First-principles data

With optB88-vdW, we obtain for Pb on the Si site (5-fold site) in Mg₅Si₃ (space group I4/mcm) (dopant: Pb, 16.7%) an average DOS within approximately ±0.4 eV of the Fermi level of 0.384 states/eV per atom.

Calculations on K2AgVCl6 (space group P-3m1) with DFT-PBEsol yield an average DOS within approximately ±0.4 eV of the Fermi level of 0.405 states/eV per atom, a spin polarisation near the Fermi level of 99.91 % and a maximum atom-resolved spin moment of 1.794 Bohr magnetons.

With DFT-HSE06, we obtain for a neutral Ti-on-Al antisite in TiNiAl₂ (space group P4/mmm) (periodic cell with 32 atoms) an average DOS within approximately ±0.4 eV of the Fermi level of 0.399 states/eV per atom.

With r²SCAN+D3(BJ), we obtain for BaZnBiSb (space group C2/m) an average DOS within approximately ±0.4 eV of the Fermi level of 0.198 states/eV per atom.

With r²SCAN+rVV10, we obtain for a neutral N interstitial in MnRhAsO (space group P4/nmm) (32-atom cell) an average DOS within approximately ±0.4 eV of the Fermi level of 0.209 states/eV per atom, a spin polarisation near the Fermi level of 4.38 %, a net spin magnetization integrated over the cell of 2.144 Bohr magnetons and a maximum atom-resolved spin moment of 4.104 Bohr magnetons.

Calculations on TiAl₅ (space group C2/m) with r²SCAN+SOC yield an average DOS within approximately ±0.4 eV of the Fermi level of 0.583 states/eV per atom.

Calculations on Cu on the Au site (site 1 of 3) in Ca₂MgAu₄Ga₃ (space group P4̄m2) (1 in every 16 substituted) with DFT-HSE06 yield an average DOS within approximately ±0.4 eV of the Fermi level of 0.395 states/eV per atom.

Calculations on Nb2WTiC4 (space group R3m) with DFT-r2SCAN yield an average DOS within approximately ±0.4 eV of the Fermi level of 0.343 states/eV per atom.

With DFT-PBEsol, we obtain for Lu on the Pd site (site 1 of 2) in TiAl3-type Pd₃In (space group I4/mmm) (dopant: Lu, 6.67%) an average DOS within approximately ±0.4 eV of the Fermi level of 0.386 states/eV per atom.

With DFT (LDA), we obtain for Cu2SnTe3 (space group Cm) an average DOS within approximately ±0.4 eV of the Fermi level of 0.224 states/eV per atom.

With DFT-r2SCAN, we obtain for the neutral Mo vacancy in Nb₃Mo (space group Fm3̄m) (periodic cell with 32 atoms) an average DOS within approximately ±0.4 eV of the Fermi level of 1.100 states/eV per atom.

With rev-vdW-DF2, we obtain for TaRu₃Si₂ (space group P4/mmm) (remark: doubtful: the average over energy may be far from the value at the Fermi level itself, and can even change the other way) an average DOS within approximately ±0.4 eV of the Fermi level of 0.533 states/eV per atom.

Calculations on Fe on the Ru site (site 5 of 7) in Ru₇Co₅ (space group P3m1) (dopant: Fe, 4.76%) with DFT-r2SCAN (remark: not the ground state) yield an average DOS within approximately ±0.4 eV of the Fermi level of 0.963 states/eV per atom, a spin polarisation near the Fermi level of -15.82 %, a net spin magnetization integrated over the cell of 28.43 Bohr magnetons and a maximum atom-resolved spin moment of 2.830 Bohr magnetons.

Calculations on Sc₃CoAl₅ (space group Amm2) with DFT-HSE06 yield an average DOS within approximately ±0.4 eV of the Fermi level of 0.361 states/eV per atom.

With optPBE-vdW, we obtain for Al on the Ge site (4-fold site) in La₂Zn₄SnGe₃ (space group C222) (1 in every 9 substituted) an average DOS within approximately ±0.4 eV of the Fermi level of 0.437 states/eV per atom.

Calculations on Hf on the Ti site in Ti₈Co₂PdSb₄ (space group C2) (1 in every 16 substituted) with DFT-HSE06 yield an average DOS within approximately ±0.4 eV of the Fermi level of 0.536 states/eV per atom.

With DFT (LDA), we obtain for F on the O site in Ba₂YSnO₆ (space group Fm3̄m) (1 in every 18 substituted) an average DOS within approximately ±0.4 eV of the Fermi level of 0.650 states/eV per atom.

Calculations on Sc2Rh4Pt2B (space group I4/mmm) with r²SCAN+rVV10 yield an average DOS within approximately ±0.4 eV of the Fermi level of 0.613 states/eV per atom.

Calculations on Ga3AlN3As (space group Pm) with DFT-r2SCAN yield an average DOS within approximately ±0.4 eV of the Fermi level of 0.040 states/eV per atom.

With DFT-r2SCAN, we obtain for hcp aluminum (space group P6₃/mmc) an average DOS within approximately ±0.4 eV of the Fermi level of 0.388 states/eV per atom.

Calculations on Pb on the In site (site 1 of 3) in In₃Ga₃P₂Sb₄ (space group Cm) (1 in every 9 substituted) with DFT-PBEsol yield an average DOS within approximately ±0.4 eV of the Fermi level of 0.155 states/eV per atom.

With DFT-PBEsol, we obtain for Ir on the Ru site (site 1 of 2) in RuCu₃O₆ (space group R3̄) (1 in every 4 substituted) an average DOS within approximately ±0.4 eV of the Fermi level of 0.639 states/eV per atom, a spin polarisation near the Fermi level of 6.10 %, a net spin magnetization integrated over the cell of 3.036 Bohr magnetons and a maximum atom-resolved spin moment of 0.683 Bohr magnetons.

Calculations on neutral N at an interstitial site in Pt₃Ag (space group P6̄m2) (periodic cell with 36 atoms) with DFT-r2SCAN yield an average DOS within approximately ±0.4 eV of the Fermi level of 0.931 states/eV per atom.

Calculations on La₄InCl₅ (space group C2/m) with DFT-PBEsol yield an average DOS within approximately ±0.4 eV of the Fermi level of 0.546 states/eV per atom.

With DFT-PBEsol, we obtain for In₅Sn₂Bi₅ (space group C2/m) an average DOS within approximately ±0.4 eV of the Fermi level of 0.516 states/eV per atom.

With DFT-HSE06, we obtain for a neutral Ge-on-Si antisite (next to 1 Ge and 3 Si) in SnSiGe₂ (space group P3m1) (periodic cell with 32 atoms) (remark: doubtful) an average DOS within approximately ±0.4 eV of the Fermi level of 0.136 states/eV per atom.

With DFT-PBEsol, we obtain for Au on the Pd site (next to 12 Pd) in TiPd₇ (space group C2/m) (1 in every 28 substituted) (remark: doubtful: it relaxed to a cell whose proportions differ from the given one's by over 8%) an average DOS within approximately ±0.4 eV of the Fermi level of 0.832 states/eV per atom.

Calculations on the neutral Co vacancy in RhCoP (space group P4/nmm) (periodic cell with 24 atoms) with HSE03 yield an average DOS within approximately ±0.4 eV of the Fermi level of 0.571 states/eV per atom.

With DFT-PBEsol, we obtain for Ag on the Zn site in FrZnAs (space group P6̄m2) (1 in every 12 substituted) an average DOS within approximately ±0.4 eV of the Fermi level of 0.170 states/eV per atom.

Calculations on a neutral Na self-interstitial in sodium zinc antimonide (space group P4/nmm) (24-atom simulation cell, -1.5% equibiaxial strain parallel to (001)) with DFT (LDA) yield an average DOS within approximately ±0.4 eV of the Fermi level of 0.164 states/eV per atom.

Calculations on Ta on the W site (site 1 of 2) in W₂TiMoTe₈ (space group P3m1) (1 in every 6 substituted) with DFT-r2SCAN yield an average DOS within approximately ±0.4 eV of the Fermi level of 0.319 states/eV per atom.

Calculations on a neutral Y vacancy in Y2NiAl4Si2 (space group I4/mmm) (36-atom cell) with optB86b-vdW yield an average DOS within approximately ±0.4 eV of the Fermi level of 0.336 states/eV per atom.